* α-cristobalite SiO2(101) with 4.9 single silanols per nm², reaction In-O-H* + Hf(NMe2)4 → In-O-Hf(NMe2)3* + HNMe2 (next cycle's ligand exchange; following O-H* + InMe3 → O-InMe2* + CH4 and then O-InMe2* + H2O → O-InMe(OH)* + CH4 and then O-InMe(OH)* + H2O → O-In(OH)2* + CH4; the grafted In is bonded to one O and one OH of the surface), 1.63 nm² cell: r2SCAN+rVV10 interatomic distance of the newly created Hf-O bond in the reaction product 1.90 Å
* amorphous InGaZnO4 of low density (4.75 g/cm³), Ga atom (neighbours O at 1.81, 1.84 and 1.85 Å; H at 1.82 Å; nearest metal Zn at 3.17 Å; 1.82 Å from the defect) with the most spin in its sphere at an O vacancy holding two H (charge +1; as H2; the missing O was bonded to 2 In, 1 Ga and 1 Zn; nearest metals Zn at 2.2 Å, Ga at 2.3 Å, In at 2.6 Å, In at 2.6 Å and Ga at 3.2 Å): r²SCAN (remark: not checked against measurements; a learned potential made the glass; this method's Ga and In couplings were 30 to 70% too small in two measured radicals; the isotropic part lacks core polarization; this form is never the stable one in HSE06) isotropic hyperfine coupling a_iso of gallium-69 1449 MHz, smallest-magnitude ⁶⁹Ga A-tensor principal value 1380 MHz, ⁶⁹Ga HFC tensor principal value of intermediate magnitude 1383 MHz, ⁶⁹Ga hyperfine tensor eigenvalue of greatest magnitude 1586 MHz